DFT results

We ran LDA on Ga2NP (P-6m2, no. 187) and found that its E_form is 0.2 eV/atom.
We ran PET-OMat-S (machine-learned potential) on NaLi2CuHfSe4 (P-42m, no. 111) and found that its E_form is -1.1 eV/atom.
We ran SevenNet-l3i5 (machine-learned potential) on In3Ga2P3As2 (Imm2, no. 44) (under biaxial strain of +0.5% in the (001) plane) and found that its strain energy per atom is 0.401 meV/atom and its half-trace of the in-plane stress tensor (compression negative) is 0.505 GPa.
We ran PET-OMat-S+D3(BJ) (machine-learned potential) on In2SeS (P-6m2) (P-6m2 order with 0% unlike pairs) and found that its E_form is -0.5 eV/atom.
We ran PBEsol on AgNaO (P4/nmm, no. 129) and found that its crystal density is 5.586 g/cm3, its average distance from each atom to its closest neighbor is 2.359 Å, its a-axis lattice constant is 3.733 Å, its lattice parameter c is 6.265 Å and its mean bond length between the Ag site and its 4 nearest neighbours is 2.500 Å.
We ran PBE+D3(BJ) on InGa3Se3S (P3m1) (+1.5% uniaxial strain along [1-100]) and found that its a-axis lattice constant is 3.827 Å, its lattice parameter c is 15.89 Å, its crystal density is 4.931 g/cm3, its average distance from each atom to its closest neighbor is 2.486 Å, its shortest S nearest-neighbour distance is 2.406 Å and its longest S bond length in the first coordination shell is 2.424 Å.
When CsLuC2O6 (C2/c, no. 15) (under 5 GPa) is calculated with MS2, the electron band mass is 1.28 m₀.
When Ag3FeNi2O6 (C2/m) is calculated with PBE+U, the maximum spin magnetic moment on a single atom is 4.240 Bohr magnetons.